r2SCAN+rVV10 run on AlMe2(OiPr) adsorbed on bare Co(0001), coverage 0.68 per nm², intact (remark: at best metastable, as a reacted form is lower in r2SCAN+rVV10) finished: shortest interfacial Al-Co bond, adsorbate Al to substrate Co = 2.66 Å, shortest interfacial O-Co bond, adsorbate O to substrate Co = 1.95 Å, largest change in Al-O bond length on adsorption = 0.111 Å, largest change in Al-C bond length on adsorption = 0.035 Å, largest change in C-O bond length on adsorption = 0.020 Å
rev-vdW-DF2 run on AlHCl adsorbate on the Al/Co-terminated CoAl(110) facet finished: nearest-neighbour Al_ads–Co_surf distance = 2.31 Å, shortest aluminum-aluminum bond from adsorbate to surface = 2.78 Å, nearest-neighbour H_ads–Co_surf distance = 1.53 Å, Al–Cl bond length in the adsorbate = 2.10 Å, Al–H bond length in the adsorbate = 2.00 Å